Computed values

Within r2SCAN, the 193Ir Mössbauer effect in Zr₂Mo₃Ir [P6₃/mmc] is found to have a quadrupolar splitting for Ir of -2.49 mm/s, a Vzz(Ir) of -16.2 ×10²¹ V/m² and an asymmetry parameter η of the Ir EFG tensor of 0.00.

Ca₆N₃Se [P2₁/m] was studied in r2SCAN, where its hull distance equals 91 meV/atom, its cohesive energy of the solid equals 4.07 eV/atom and its mass density equals 2.98 g/cm³.

Within r2SCAN with spin–orbit coupling, iron oxyfluoride (FeOF) [I4₁/a] is found to have an orbital magnetic moment of iron with spins along c of 0.016 μB, an orbital magnetic moment of oxygen with spins along c of -0.002 μB, an orbital moment per Fe atom (M ∥ a) of 0.016 μB and an orbital moment per O atom (M ∥ a) of 0.002 μB.

AuHfN [Pmmn] was studied in r2SCAN, where its absolute value of the nuclear quadrupole coupling constant of hafnium equals 1738 MHz and its max. NQR freq. (Hf) equals 367 MHz.

BaSrCa₂Zn [P4/mmm] was studied in r2SCAN, where its Vzz(Zn) equals 1.28 ×10²¹ V/m², its asymmetry parameter η of the Zn EFG tensor equals 0.00, its absolute value of the nuclear quadrupole coupling constant of zinc equals 3.78 MHz and its max. NQR freq. (Zn) equals 1.13 MHz.

Te₀.₉As₀.₁ glass was studied in r2SCAN, where its static dielectric constant equals 32.140.

Within r2SCAN, CuAuZn₂ [I4/mmm] is found to have a Vzz(Au) of 2.28 ×10²¹ V/m² and an asymmetry parameter η of the Au EFG tensor of 0.00.

The 193Ir Mössbauer effect in Ba₂IrZnN [P4/mmm] was studied in r2SCAN+rVV10, where its quadrupolar splitting for Ir equals -8.56 mm/s, its Vzz(Ir) equals -55.5 ×10²¹ V/m² and its asymmetry parameter η of the Ir EFG tensor equals 0.00.

W_{Sb} in lanthanum orthoantimonate (LaSbO₄) [P2₁/c] was studied in DD-RSH-CAM, where its charge-state transition level (+1/0) under the CBM equals 1.75 eV and its charge-state transition level (0/-1) under the CBM equals 0.75 eV.

Within r2SCAN, RhPt₅ [Cmmm] is found to have a Curie point of 430 K.

Zr8FeGa2 [C2/m] was studied in r2SCAN with spin–orbit coupling, where its μ_orb of Fe (spins ∥ [1 0 0.04]) equals 0.015 μB and its μ_orb of Fe (spins ∥ [0.04 0 1]) equals 0.010 μB.

The 193Ir Mössbauer effect in Ni₅IrTe₁₂ [C2/m] was studied in r2SCAN+rVV10, where its quadrupolar splitting for Ir equals 1.52 mm/s, its Vzz(Ir) equals 9.85 ×10²¹ V/m² and its asymmetry parameter η of the Ir EFG tensor equals 0.05.

V₂CrPd [P4/mmm] was studied in r2SCAN, where its shear modulus of elasticity equals 48.8 GPa, its tensile modulus equals 132 GPa and its universal elastic anisotropy index equals 0.27.

The 193Ir Mössbauer effect in IrZn₅ [Cmmm] was studied in r2SCAN, where its quadrupolar splitting for Ir equals -0.75 mm/s, its Vzz(Ir) equals -4.46 ×10²¹ V/m² and its asymmetry parameter η of the Ir EFG tensor equals 0.76.

Within r2SCAN with spin–orbit coupling, HfVInC [P6₃mc] is found to have an orbital magnetic moment of indium with spins along c of -0.002 μB and an orbital moment per In atom (M ∥ a) of -0.002 μB.

Ag_{Ta} in O₀.₇₁₄₃Ta₀.₂₈₅₇ glass (⟨…⟩ over sites) was studied in HSE06 (remark: this method missed its lab check; a learned potential made the glass; only 3 of 6 sites gave a value), where its -2 → -3 charge transition level above the valence band top, atoms fixed in the relaxed structure of charge state -2 equals 3.50 eV and its vertical transition level (-2 → -3), depth below the conduction band minimum equals 1.43 eV.

Within r2SCAN, Zr₃NiRhAuZn₃ [P-6] is found to have a Vzz(Au) of 18.0 ×10²¹ V/m² and an asymmetry parameter η of the Au EFG tensor of 0.00.

YIr₂Al₁₀ [Cmcm] was studied in r2SCAN, where its Vzz(Ir) equals 3.28 ×10²¹ V/m², its asymmetry parameter η of the Ir EFG tensor equals 0.87, its absolute value of the nuclear quadrupole coupling constant of iridium equals 64.8 MHz and its max. NQR freq. (Ir) equals 36.2 MHz.

VRu3 [P63/mmc] was studied in r2SCAN with spin–orbit coupling, where its orbital magnetic moment of ruthenium with spins along c equals 0.009 μB and its orbital moment per Ru atom (M ∥ a) equals 0.005 μB.

Within r2SCAN, the 193Ir Mössbauer spectrum of Y3MgIr2PtZn2 [Amm2] is found to have a quadrupolar splitting for Ir of 3.19 mm/s, a Vzz(Ir) of 20.2 ×10²¹ V/m² and an asymmetry parameter η of the Ir EFG tensor of 0.37.

Within r2SCAN with spin–orbit coupling, CrFe₆Ge [P4/mmm] is found to have a magnetocrystalline anisotropy K of -0.37 MJ/m³ and a MCA energy of -0.031 meV per magnetic atom.

Within r2SCAN+rVV10 with HSE06 band edges, I4/mmm Bi2O2Se(112) on I4/mmm BaO2(110) is found to have a CBO (Bi₂O₂Se − BaO₂) of -2.47 eV.

The 119Sn Mössbauer effect in Sr₅Au₂Sn [I4/mcm] was studied in r2SCAN, where its Sn isomer shift relative to CaSnO₃ or SnO₂ equals 1.89 mm/s and its quadrupolar splitting for Sn equals -0.03 mm/s.

Within r2SCAN with spin–orbit coupling, C₉H₁₁MnN₉O₂ [C2/c] is found to have a magnetocrystalline anisotropy K of 0.023 MJ/m³ and a MCA energy of 0.044 meV per magnetic atom.